Simulation summary

## boron nitride [F-43m, cubic], Mg-on-B substitution next to a C-on-B substitution (Mg$_\text{B}$–C$_\text{B}$), charge -1, spin 1/2, about C1 symmetry, nucleus: B with 4 N at 1.50 to 1.58 Å, 2.36 Å from the atom with the most spin
r²SCAN on HSE06 geometries results
remark: this charge is never the stable one; in a test radical the isotropic part was over 25% off the all-electron value
isotropic component of the boron-11 hyperfine interaction: 28.5 MHz
A$_{dip}$(¹¹B) (A∥ = A$_{iso}$ + 2A_dip): 2.11 MHz